DFT results

When a surface Si atom (bonded to Si and 2 Ge, and to O of the adsorbate; 0.6 Å below the adsorbate-free surface's top heavy atom) beside intact adsorbed O2 on clean Si$_{0.5}$Ge$_{0.5}$(100)-p(2×2) with buckled dimers (surface coverage 0.82 nm⁻²) is calculated with r2SCAN on r2SCAN+rVV10 geometries (remark: one random arrangement of the alloy; at best metastable, as a reacted form is lower), the Si Bader charge (ground state) is 0.91 e and the q$_{Bader}$(Si) with the core hole (hole charge included) is 0.10 e.
We ran r2SCAN on r2SCAN+rVV10 geometries on a surface Si atom (bonded to 3 C, and to O of the adsorbate; level with the adsorbate-free surface's top heavy atom) beside reacted MeOH (split into CH3O (on Si) and H (on C)) on bare 4H-SiC(11-20) (coverage 0.93 per nm²) (remark: other products may be lower) and found that its Si Bader charge (ground state) is 2.90 e and its q$_{Bader}$(Si) with the core hole (hole charge included) is 2.26 e.
When a Si atom (in Cl5Si2; bonded to 3 Cl and Si) of the adsorbed product of the step S-H* + Si2Cl6 → S-Si(SiCl3)Cl2* + HCl (SiCl3 = trichlorosilyl) on zinc-blende ZnS(110) with a monolayer of H$_{2}$S (one per top-layer Zn) that is one-third dissociated to SH and H (surface coverage 0.82 nm⁻²) is calculated with r2SCAN on r2SCAN+rVV10 geometries (remark: the surface is metastable, as it has a lower form; the product may have lower forms), the Si Bader charge (ground state) is 1.99 e, the q$_{Bader}$(Si) with the core hole (hole charge included) is 1.35 e and the adsorbate Bader electron gain in the core-hole state (overstates charge transfer) is 0.18.
We ran r2SCAN on r2SCAN+rVV10 geometries on a surface Si atom (bonded to H and 2 Si; level with the adsorbate-free surface's top heavy atom) beside adsorbed atomic Cl on 2×1-reconstructed Si(100) slab with both atoms of every dimer singly H-terminated (surface coverage 0.85 nm⁻²) (remark: a bond of the surface opens) and found that its Si Bader charge (ground state) is 0.57 e, its q$_{Bader}$(Si) with the core hole (hole charge included) is -0.48 e, its ground-state spin moment localized on Si is 0.26 Bohr magnetons and its Si local spin moment in the core-ionized state is 0.23 Bohr magnetons.
When a surface Si atom (bonded to 2 O and C, and to O of the adsorbate; 0.4 Å below the adsorbate-free surface's top heavy atom) beside reacted Hf(OiPr)4 (split into C9H21HfO3 (on O) and C3H7O (on Si)) on amorphous SiO2 with 4.1 Si-CH3 per nm² (coverage 0.34 per nm²) is calculated with r2SCAN on r2SCAN+rVV10 geometries (remark: one small patch, and a learned potential made the glass; other products may be lower), the Si Bader charge (ground state) is 3.10 e and the q$_{Bader}$(Si) with the core hole (hole charge included) is 2.98 e.
When a Si atom (bonded to 2 C and 2 Cl) of intact adsorbed SiMe2Cl2 on clean (0001) surface of ruthenium (surface coverage 0.99 nm⁻²) is calculated with r2SCAN on r2SCAN+rVV10 geometries (remark: at best metastable, as a reacted form is lower), the Si Bader charge (ground state) is 2.79 e, the q$_{Bader}$(Si) with the core hole (hole charge included) is 1.79 e and the adsorbate Bader electron gain in the core-hole state (overstates charge transfer) is 0.67.